Computed values

crystal  symmetry  theory  remark  result
tetragonal Rb₂ScSi₄O₁₀F  I4/m, no. 87  r2SCAN meta-GGA  -  Bader volume averaged over Rb sites 25.3 Å^3; Bader volume averaged over Sc sites 8.3 Å^3; Bader volume averaged over Si sites 2.8 Å^3; Bader volume averaged over O sites 17.8 Å^3; Bader volume averaged over F sites 15.3 Å^3
Ba3Sr2Pd3  Cm  r2SCAN meta-GGA  -  Bader volume averaged over Ba sites 39.8 Å^3; Bader volume averaged over Sr sites 34.9 Å^3; Bader volume averaged over Pd sites 49.6 Å^3
PdAg2F  P-6m2  r2SCAN meta-GGA  -  Bader volume averaged over Pd sites 16.6 Å^3; Bader volume averaged over Ag sites 15.5 Å^3; Bader volume averaged over F sites 11.0 Å^3
rhombohedral Ca₂SbAt  R3̄m, no. 166  r2SCAN+rVV10  -  Bader volume averaged over Ca sites 15.9 Å^3; Bader volume averaged over Sb sites 53.7 Å^3; Bader volume averaged over At sites 56.1 Å^3
ScVSbO6  C2/c  r2SCAN+U  -  Bader volume averaged over Sc sites 8.8 Å^3; Bader volume averaged over V sites 6.8 Å^3; Bader volume averaged over Sb sites 8.8 Å^3; Bader volume averaged over O sites 12.9 Å^3
rhombohedral PdPtAu₂  R3m, no. 160  r2SCAN meta-GGA  -  Bader volume averaged over Pd sites 15.2 Å^3; Bader volume averaged over Pt sites 16.8 Å^3; Bader volume averaged over Au sites 16.5 Å^3
rhombohedral BaIrAl₂  R3̄m, no. 166  r2SCAN meta-GGA  -  Bader volume averaged over Ba sites 30.4 Å^3; Bader volume averaged over Ir sites 44.6 Å^3; Bader volume averaged over Al sites 11.5 Å^3
CuSc2NpO8  C2/m  r2SCAN+U  Its Cu is formally divalent, but has no moment here. Opposed spins weren't tried, and may lie lower and have a far wider gap, so this state and its values may be false  Bader volume averaged over Cu sites 9.3 Å^3; Bader volume averaged over Sc sites 8.7 Å^3; Bader volume averaged over Np sites 13.1 Å^3; Bader volume averaged over O sites 13.4 Å^3
orthorhombic TaNb₁₄Pt  Cmmm, no. 65  r2SCAN meta-GGA  -  Bader volume averaged over Ta sites 18.3 Å^3; Bader volume averaged over Nb sites 17.3 Å^3; Bader volume averaged over Pt sites 23.2 Å^3
α′-Ga₂S₃  Cc, no. 9  r2SCAN meta-GGA  -  Bader volume averaged over Ga sites 12.6 Å^3; Bader volume averaged over S sites 28.0 Å^3
LiHgZn2F8  Cmmm  r2SCAN meta-GGA  -  Bader volume averaged over Li sites 3.1 Å^3; Bader volume averaged over Hg sites 15.9 Å^3; Bader volume averaged over Zn sites 8.6 Å^3; Bader volume averaged over F sites 14.2 Å^3
Co5NiPt4  Pmmm  r2SCAN meta-GGA  -  Bader volume averaged over Co sites 10.1 Å^3; Bader volume averaged over Ni sites 11.1 Å^3; Bader volume averaged over Pt sites 16.7 Å^3